First-principles data

Task: estimate the r2SCAN result for a (11-1) slab of LaSc3(BO3)4 [C2/c] (O-terminated, with 2 O beneath, from the bulk band edges).
Answer: CBM depth below vacuum 1.88 eV

Q: What does HSE06 give for a (010) slab of BaBi2B4O10 [P2_1/c] (terminated by a half layer of O, with O, BaBO2, B, BO, Bi, O, Bi, BO, 2 O, 2 O, BO, Bi, O, Bi, BO, B, BaBO2, O and 4 O beneath, from the bulk band edges)?
A: The CBM depth below vacuum is 2.35 eV.

Q: What does HSE06 give for a (001) slab of V2P4S13 [P-1] (P-terminated, with S and 2 S beneath, from the bulk band edges)?
A: The CBM depth below vacuum is 4.21 eV.

Q: What does HSE06 give for a (010) slab of InAl4Sb5 [Imm2] (AlSb-terminated, with AlSb, AlSb and InSb beneath, from the bulk band edges)?
A: The CBM depth below vacuum is 3.48 eV.